interstitial molecular O<sub>2</sub> in amorphous indium zinc oxide (In:Zn = 1:2), at a site beside a void where it rests at charge 0 as a triplet O2 molecule, with O bonded to Zn at 2.25 Å, Zn at 2.41 Å, and O bonded to no metal by DD-PBE0 (remark: a learned potential made the glass; not checked against measurements, and a related check on crystals missed; one site in one model; includes a lasting rearrangement of the glass) => transition level ε(-1/-2) measured down from the CBM 0.79 eV